Calculated properties

LuFe2B2 in I4/mmm (ISPIN = 1) was studied in DFT-r2SCAN, where its density equals 8.96 g/cm³, its cohesive energy equals 5.48 eV/atom and its states at Fermi level equals 1.087 per eV per atom.